We ran N12 on RbAlS2 in Ama2 and found that its mean electronic dielectric constant ε_∞ is 2.998 and its isotropically averaged refractive index n(λ → ∞) is 1.732.
We ran PBEsol on W substituting for Zr in ZrIr2Pd in P4/mmm (1 in 8) and found that its ΔE_sub is 1.91 eV.
We ran r²SCAN on a Sc-for-Sn substitution (Sc_{Sn}) in ZnSnBi2 in I-42d (substituted fraction x = 1/8) and found that its unit-cell edge length a is 6.488 Å, its unit-cell edge length c is 13.15 Å, its average of the 4 shortest interatomic distances from the doping site is 2.895 Å and its ΔV_atom/V_atom is -0.337 %.
We ran PBEsol on the (110) surface of Cu2GeS3 in Cmc21 (11.1 Å film) and found that its surface energy σ is 0.43 J m⁻².